amorphous multicomponent oxide with In, Ga and Zn cations in a mole ratio of 1:4:1, Ga atom (bonded to 4 O; 2.57 Å from the defect) at interstitial H (charge +1; as a hydroxyl; nearest metals In at 2.4 Å, Ga at 2.5 Å, Ga at 2.6 Å, Ga at 2.8 Å and Ga at 3.0 Å) by r2SCAN (remark: not checked against measurements; a learned potential made the glass; without the cell's charged background, about 0.2 eV higher per unit of positive charge; with the core hole its sign may differ) -> Ga 1s binding energy shift without final-state effects, relative to the Ga average in the defect-free film 0.06 eV, Ga 1s binding energy shift without final-state effects, relative to the same atom in the absence of the defect 0.10 eV